DFT results

| Compound | Symmetry | Theory | Result | lab value |
|---|---|---|---|---|
| InGaO3 | R3m | hybrid DFT (HSE06) | calculated direct gap E_g^dir 3.33 eV; calculated band gap in the presence of spin-orbit coupling 3.11 eV | InGaO3 (β-Ga2O3 type, C2/m): band gap 3.3 eV (approximate) |
| As3GeNi3Rh3 | #187 | DFT (r2SCAN) | V/N 15.1 Å3/atom | - |
| W17Mo3S38 (tungsten molybdenum sulfide) | #44 | hybrid DFT (HSE06) | calculated energy gap 0.99 eV | - |
| CsNb3O8 (cesium niobium oxide) | #63 | DFT (r2SCAN) | Wulff-averaged surface energy 0.49 J m⁻²; fraction of the Wulff shape covered by the predominant {hkl} family 40 %; flatness of the equilibrium crystal shape 2.23; equilibrium crystal shape (ECS) elongation 1.03; Wulff crystal sphericity 0.82; energy of formation of a 5 nm nanocrystal -2.781 eV per atom | - |
| TaOCl2 (tantalum oxide dichloride) | #12 | r2SCAN+rVV10 | enthalpy of formation -2.16 eV per atom | TaOCl2 (phase not stated): formation enthalpy -188 kcal/mol |
| O12Si4Sr2Th(100) surface | #125 | DFT (r2SCAN) | surface energy γ 1.13 J m⁻² | - |
| Cs5RbPtTe2 (cesium rubidium platinum telluride) | #62 | hybrid DFT (HSE06) | calculated direct gap E_g^dir 2.72 eV | - |
| Hf2N2Te(10-11) surface | #164 | r2SCAN+rVV10 | surface energy γ 1.03 J m⁻² | - |